Calculated properties

- the reaction Ir(cod)(Cp)* → Ir(Cp)* + cod* on Ir(211) precovered with 7.7 O per nm², 1.82 nm² cell, cod: 1,5-cyclooctadiene: rev-vdW-DF2 Ir-C distance in the transition state (breaking bond) 2.89 Å, magnitude of the transition state's imaginary frequency (rigid slab) 55 cm-1, net Bader charge on the adsorbate in the transition state 1.16 e, zero-point correction to the forward barrier -0.01 eV